Simulation summary

Crystal, Symmetry, System, Theory, Remark, Result
PtAl, P213, Al on Pt's site, r²SCAN + defect scattering theory, "not checked against measurements; only the initial slope, as a whole at.% may add far less; may not be converged with the cell's size", Δρ0/c in the dilute limit 53.9 μΩ cm per at.%
Mn + Pd system (two neutral atoms in free space), -, "different orbitals for different spins, lowest state found", scalar-relativistic r²SCAN, "spin-contaminated, so the true ground state's may differ", net number of unpaired spins at a separation of 1 Å 1
"aqueous conversion of [Mg(NH2OH)(H2O)5]²⁺ (octahedral, singlet, ligand bound by 1 O on N, protonated at amine N) to [Mg(NH2OH)(H2O)5]²⁺ (octahedral, singlet, ligand bound by 1 amine N, protonated at O on N)", -, "ligand, in any protonation state: hydroxylamine", r²SCAN-D4/SMD//B3LYP-D4 with no outer waters, not checked against measurements, ΔG⦵ at 25 °C -0.3 kJ/mol
reaction Mo((CH3)3CN)2Cl* + AlH3Cl* → MoH((CH3)3CN)2Cl* + AlH2Cl* on Mo(110), -, -, r²SCAN+rVV10//rev-vdW-DF2, this method puts whole depositions too far uphill; a bond is so stretched that an adsorbate may be little more than its pieces; a ligand is bound by another atom than usual, "reaction energy relative to isolated adsorbed species, without coadsorbate interactions -1.00 eV"
"initially bare RuAl(110), after adsorbing 23.9 O per nm²", -, "removal of one surface atom as RuO4(g), 1.00 nm² cell", r²SCAN+rVV10, "not checked against measurements; a rebuilt layer, which a real surface needn't reach; an upper bound; r2SCAN+rVV10's magnetism here may be an artefact", "lowest removal energy found among the sites, with any ligands supplied by the surface 13.61 eV"
NCl2⁺ formation from gas-phase NHCl2 (e⁻ + NHCl2 → NCl2⁺ + H + 2e⁻), -, -, r²SCAN-D4//ωB97X-D3(BJ), not checked against measurements, thermochemical reaction threshold ΔE(0 K) 13.13 eV
glassy Ta2O5, -, "reaction Ta-O + HF → Ta-F + H-O of one molecule with one Ta-O bond, scission of a representative 1.84 Å bond, with 6 O around the attacked tantalum and 2 Ta subtending 145° at the leaving oxygen", r²SCAN+rVV10, this method missed its lab check on reaction energies; a learned potential made the glass; other bonds change too; the search is unsure in glasses with a metal; the attacked bond doesn't fully break, reaction Gibbs energy at 25 °C and 1 bar partial pressure of each gas 0.49 eV; reaction Gibbs energy at 400 °C and 1 bar partial pressure of each gas 1.12 eV; reaction Gibbs energy at 900 °C and 1 bar partial pressure of each gas 1.92 eV
amorphous In-Ga-Zn oxide (In:Ga:Zn = 2:1:1), -, "O atom (bonded to 4 In; 3.02 Å from the defect) at interstitial H (charge +1; as a hydroxyl; nearest metals In at 2.6 Å, Ga at 2.6 Å, In at 2.6 Å, Ga at 2.6 Å and In at 2.9 Å)", LAK on r²SCAN geometries, such values missed their lab check; a learned potential made the glass; includes a lasting rearrangement of the glass, ¹⁷O quadrupolar coupling constant C_Q -2.47 MHz
the gas-phase abstraction Ti(N(CH3)2)3Cp + H → Ti(CH3NCH2)(N(CH3)2)2Cp + H2, -, -, r²SCAN-D4//ωB97X-D3(BJ), the same calculation in ωB97M-V missed its lab check on transition metals' reaction enthalpies, reaction enthalpy ΔHr (298 K) -75.2 kJ/mol
"thermal ALD, film: CoSi, starting surface: CoSi(100), mixed Co/Si termination, pulse sequence: CoCl2, SiH2Cl2", -, "doses: 10 Pa for 2 s then 100 Pa for 10 s, with 5 s purges", a mean-field microkinetic model on rev-vdW-DF2 (worse than guessing on published processes), "this model missed its lab check; growth from the precursor alone may be false; some by-products' volatility is assumed; self-limited growth, off the film's composition; the amount may depend on the film's assumed reach", net Co atom uptake per ALD cycle at 300 °C 18 atoms/nm²; net Si atom uptake per ALD cycle at 300 °C 36 atoms/nm²
Si(100)-(2×1):H with one H per dimer atom, -, "reaction Si-H* + Hf(NEtMe)4 → Si-NEtMe* + HfH(NEtMe)3 (Hf(NEtMe)4 = tetrakis(ethylmethylamido)hafnium), A = 1.18 nm², P = 10 Pa", transition-state theory on r²SCAN+rVV10, "this method missed its lab check on sticking probabilities; a higher saddle may lie on the way; an unconfirmed saddle; crowded by its periodic images; from a constrained structure, not a true saddle; with estimated vibrations", "log10 of the prefactor of the reaction from the adsorbed state in s⁻¹ at 250 °C 11.0; common logarithm of the forward reaction rate coefficient (per second, from the adsorbed state) at 250 °C 1.1"
H interstitial in an amorphous In-Zn mixed oxide (In:Zn = 1:1 by moles of metal), -, "162-atom cell, configuration 6, Fermi energy at the conduction band edge, ½H2 reference", r2SCAN meta-GGA, a learned potential made the glass; not checked against measurements, "formation energy of the most favorable site in the +1 charge state -1.41 eV; most-stable-site formation energy (charge -1, only hydridic H counted at -1) 0.64 eV"
"amorphous SiO2 with 4.1 OH per nm², carrying the product of O-H* + RuCp2 → O-Ru(C5H5)* + CpH", -, "reaction Ru(C5H5)* + H2 → RuH(C5H5)* + H* (with that H on an atom that held the fragment), A = 1.45 nm², P = 10 Pa", transition-state theory on r²SCAN+rVV10, "not checked against measurements; one patch of a glass that a learned potential made; the precursor's own reaction is doubtful; the product can fall back, so it assumes a further step that takes 1 s; the slab has a lower form", "log10 of the net turnover frequency in s⁻¹ at 150 °C, neglecting competing reactions -16.5; log10 of the net turnover frequency in s⁻¹ at 250 °C, neglecting competing reactions -15.4; log10 of the net turnover frequency in s⁻¹ at 350 °C, neglecting competing reactions -14.7; log10 of the net turnover frequency in s⁻¹ at 450 °C, neglecting competing reactions -14.1"
β-Si3N4(0001) with 6.0 NH2 and 6.0 NH per nm², -, "etch step (*N)2Si(OH)2 + HCOOH(g) → (*N)Si(OCHO)(OH)2 + *NH (HCOOH breaking the Si-N back bond; once the site has reacted with 1 H2O; the site also has a dative bond to *NH2), 1.50 nm² cell", RPBE//r²SCAN+rVV10, not checked against measurements, adsorption energy before reaction (negative if bound) -0.27 eV; reaction energy from the separated reactants to the product -0.43 eV
"(110)-oriented 180° domain boundary in polar orthorhombic ZrO2, space group Pca2_1", -, with the tetragonal pattern reversed and the polar layers in register, HSE06 on r²SCAN+rVV10 geometries, not checked against measurements, "EDW 199.8 mJ/m²; DW motion barrier, whole wall one step, O crossing the cation plane 44.2 mJ/m²"
Na + Tl system (two neutral atoms in free space), -, "lowest state found, φ defined by V(r) = (Z_1Z_2e²/4πε_0r)φ(r)", scalar-relativistic r²SCAN, "not checked against measurements; lacks spin-orbit coupling, which matters here", screening function at an interatomic distance of 2.6 Å -6.02e-05; screening function at an interatomic distance of 2.8 Å -0.000106
"In-Ga-Zn oxide (amorphous, 5:1:3 metal atomic ratio)", -, "O atom (bonded to 3 In and 1 Zn; 3.19 Å from the defect) at an O vacancy (charge 0; the missing O was bonded to 3 In and 1 Ga; nearest metals In at 2.0 Å, In at 2.1 Å, In at 2.3 Å, Ga at 2.6 Å and In at 3.5 Å)", r2SCAN meta-GGA, not checked against measurements; a learned potential made the glass; it may ionize in a larger cell; with the core hole its sign may differ, initial-state chemical shift of the O 1s binding energy from its mean in the defect-free film -0.21 eV; initial-state ΔBE(O 1s) vs. the same atom without the defect -0.13 eV
"N2 adsorbed on fluorinated monoclinic HfO2(001), with 7.6 bridging F per nm²", -, "coverage 0.95 per nm², intact", HSE06-D3//r²SCAN+rVV10, "not checked against measurements; one of several forms of this termination; the surface is metastable, as it has a lower form", "adsorption energy, defined as E(adsorbate/surface) − E(surface) − E(free adsorbate) -0.36 eV"
gas-phase fragmentation of the OsOCl⁻ anion to OsO⁻ and atomic chlorine, -, -, ωB97M-V//ωB97X-D3(BJ), not checked against measurements; spin-contaminated, fragmentation energy at 0 K 4.83 eV
acid attack by aqueous H3O⁺ on Si(OH)3-OH that hydrolyzes its Si-O bond, -, "3 extra explicit H2O, [etchant] = 1 M, associative pathway", r²SCAN-D4/SMD//B3LYP-D4, "this method missed its lab check; probably too high, as the hydronium must stay beside the bond", activation free energy at 25 °C (largest rise from the reactants or any earlier minimum) 64.9 kJ/mol; log10 of the Eyring rate constant per bond (s⁻¹) at 25 °C and 1 M etchant 1.4
"W native oxide, modeled as a-WO3 with 4.1 OH/nm²", -, "reaction O-H* + Hf(MeCp)2Me2 → O-Hf(MeCp)2Me* + CH4 (Hf(MeCp)2Me2 = dimethylbis(methylcyclopentadienyl)hafnium), supercell area of 1.46 nm²", optB88-vdW//r²SCAN+rVV10, r2SCAN+rVV10 missed its lab check on barriers; one patch of a glass that a learned potential made, barrier height measured from the adsorbed state 0.31 eV; saddle-point energy relative to the isolated reactants -0.87 eV
SiH3OCH3 surface species on a TaSi2(10-12) slab with silicon termination, -, -, r²SCAN+rVV10//rev-vdW-DF2, the same calculation in rev-vdW-DF2 missed its lab check, "energy of adsorption (negative = exothermic) -1.28 eV; formation energy ΔEf with respect to gaseous CH4, H2O, SiH4 and H2 -0.72 eV"
Si-Si bond oxidation in an aqueous medium with HO2⁻ as the oxidant (silicon represented by a SiH2(SiH3)-SiH3 cluster), -, "3 additional explicit water molecules, 1 M etchant, stepwise oxidation, alternative to the lowest pathway found", ωB97M-V/SMD//B3LYP-D4, this method missed its lab check, activation free energy at 25 °C (largest rise from the reactants or any earlier minimum) 59.5 kJ/mol
gas-phase conversion of MoO2I2 to MoO2(NH2NH)I via protonolysis by N2H4 with release of HI, -, -, ωB97X-D3(BJ), -, entropy change of the reaction at 298 K and 1 bar -12.6 J/(mol K); zero-point vibrational energy contribution to the heat of reaction -13.4 kJ/mol
gas-phase dissociative ionization e⁻ + MeOH → OCH3 + H⁺ + 2 e⁻, -, parent molecule: methanol, CCSD(T)//ωB97X-D3(BJ), -, thermochemical reaction threshold ΔE(0 K) 18.04 eV
a-ZrO2 with Pt(111) top and bottom electrodes, -, model's 11 Pt atoms bonded to nine Pt and one O in the electrode in a stack, PBEsol on r²SCAN geometries, atoms' shifts narrowly missed their lab check; one small model of the interface, "mean ΔEB(Pt 4f) (initial state, relative to the electrode-interior mean) 0.02 eV; lowest platinum 4f core-level binding-energy shift (initial state) from the average over the interior of the electrode -0.12 eV; max. initial-state Pt 4f BE shift vs. the mean BE inside the electrode 0.21 eV"
"In-Ga-Zn oxide (amorphous, 1:1:2 metal atomic ratio)", -, "O vacancy (charge +1; the missing O was bonded to 2 In and 1 Ga; nearest metals In at 2.1 Å, Ga at 2.5 Å, In at 2.6 Å, Zn at 3.1 Å and In at 4.0 Å)", HSE06 on r²SCAN geometries, not checked against measurements; a learned potential made the glass; this form is never the stable one in HSE06, "standard deviation σ of the entire In, Ga and H hyperfine pattern in ESR 536.6 mT; square root of the second central moment of the full EPR spectrum due to In, Ga and H hyperfine interactions without the nucleus contributing most 20.2 mT; participation ratio P of the spin distribution (~160-atom cell, whole cell = 1) 0.031"
bare Ru(0001), -, "MoO2Cl2 adsorbed on a full inhibitor layer of (dimethylamino)trimethylsilane (bound by SiMe3(NMe2) → SiC5H14N* + ½ H2; 1.9 per nm²), less one molecule per cell,, 1.57 nm² cell, gas at 10 Pa", transition-state theory on rev-vdW-DF2//r²SCAN+rVV10, not checked against measurements; with estimated vibrations, "log10 of the equilibrium fractional coverage of the molecular (non-dissociated) precursor state at 400 °C, ignoring its reactions 0.0"
Zr(OEt)4 adsorbed on bare Cu(111), -, "molecular adsorption, coverage 0.67 nm⁻²", vdW-DF2, "the same calculation in r2SCAN+rVV10 missed its lab check; counts from the monomer, though the vapour can be largely dimers", "adsorption energy, defined as E(adsorbate/surface) − E(surface) − E(free adsorbate) -0.78 eV"
holes self-trapped as a peroxide in the +2 charge state in amorphous indium zinc oxide (In:Zn atomic ratio 5:1), -, "on atoms within a few Å of an O site at the top of the valence band, originally bonded to Zn at 1.97 Å, Zn at 1.98 Å, In at 2.18 Å, Zn at 2.19 Å, In at 2.61 Å", HSE06 hybrid DFT, "a learned potential made the glass; not checked against measurements, and a related check on crystals missed; one site in one model", (0/2+) defect level below the bottom of the conduction band 0.92 eV; (0/2+) defect level above the top of the valence band 0.86 eV
gas-phase ligand exchange Ir(acac)(CO)2 + SiH3N(CH3)2 → Ir(N(CH3)2)(CO)2 + SiH3OC(CH3)(CHC(CH3)(O)), -, acac: acetylacetonate, ωB97X-D3(BJ), -, "singlet TS entropy with respect to the isolated reactants (step 1 of 2, 298 K, 1 bar) -211.6 J/(mol K); zero-point correction to the barrier measured from the separated reactants for step 1 of 2 on the singlet pathway 9.7 kJ/mol"
the reaction Hacac* → acac* + H* on Sc/Si-terminated ScSi(010) (axes c < a < b), -, "Hacac: acetylacetone (enol), acac: acetylacetonate", harmonic transition-state theory on optB88-vdW//rev-vdW-DF2, the same calculation in rev-vdW-DF2 missed its lab check on barriers; the program warned about an electronic state, "log10 of the forward rate coefficient in s⁻¹ at 200 °C 6.0; log10 of the forward rate coefficient in s⁻¹ at 300 °C 7.2; log10 of the forward rate coefficient in s⁻¹ at 400 °C 8.1; common logarithm of the rate constant of the back reaction in s⁻¹ per site, at 300 °C and unit coverages -1.3; log10 of the reactive sticking probability at 300 °C 0.0"